ScCl [R-3m]
functional: rev-vdW-DF2
remark: not checked against measurements; open d shells are described poorly without a U
harmonic enthalpy of formation at 298 K (from solid Sc and Cl2 gas at 1 bar): -1.565 eV/atom

titanium(IV) fluoride [Pnma]
functional: r2SCAN+rVV10//rev-vdW-DF2
remark: not checked against measurements; has imaginary modes
harmonic enthalpy of formation at 298 K (from solid Ti and F2 gas at 1 bar): -3.637 eV/atom

RuZn3 [I4/mmm]
functional: RPBE//rev-vdW-DF2
remark: not checked against measurements
harmonic enthalpy of formation at 298 K: -0.116 eV/atom

alpha-molybdenum monoboride
functional: r2SCAN+rVV10//rev-vdW-DF2
remark: not checked against measurements
harmonic enthalpy of formation at 298 K: -0.549 eV/atom

trinickel carbide [R3̄c]
functional: optB88-vdW//rev-vdW-DF2
remark: not checked against measurements
harmonic enthalpy of formation at 298 K: 0.044 eV/atom

monoclinic Mo₄O₁₁
functional: RPBE//rev-vdW-DF2
remark: not checked against measurements; has imaginary modes; its phonons are doubtful
harmonic enthalpy of formation at 298 K (from solid Mo and O2 gas at 1 bar): -1.851 eV/atom

tungsten trichloride [R3̄]
functional: rev-vdW-DF2
remark: not checked against measurements; has imaginary modes; open d shells are described poorly without a U
harmonic enthalpy of formation at 298 K (from solid W and Cl2 gas at 1 bar): -0.936 eV/atom

orthorhombic tungsten semicarbide
functional: r2SCAN+rVV10//rev-vdW-DF2
remark: not checked against measurements
harmonic enthalpy of formation at 298 K: -0.036 eV/atom